Q: What does r2SCAN meta-GGA give for Cu2VTi2Zr3 [C2]?
A: The average nearest-neighbor distance at the 12-coordinate Cu site is 2.906 Å.

Task: estimate the r2SCAN meta-GGA result for Cu5Ag3 [Cm].
Answer: average nearest-neighbor distance at the 12-coordinate Cu site 2.661 Å

Task: estimate the r2SCAN meta-GGA result for Ni3Cu2Co2 [Cm].
Answer: average nearest-neighbor distance at the 12-coordinate Cu site 2.491 Å

Task: estimate the r2SCAN meta-GGA result for Pd5Cu2 [C2/m].
Answer: average nearest-neighbor distance at the 12-coordinate Cu site 2.697 Å

Q: What does DFT (PBEsol) give for Cu7Ti3 [C2/m]?
A: The average nearest-neighbor distance at the 12-coordinate Cu site is 2.682 Å.

Q: What does DFT (PBEsol) give for Cu5Fe3 [P2/m] (remark: doubtful: the cells may be in different spin or electronic states, so their differences needn't come from the stated change)?
A: The average nearest-neighbor distance at the 12-coordinate Cu site is 2.528 Å.

Task: estimate the r2SCAN meta-GGA result for Zr4Cu [C2/m].
Answer: average nearest-neighbor distance at the 12-coordinate Cu site 3.049 Å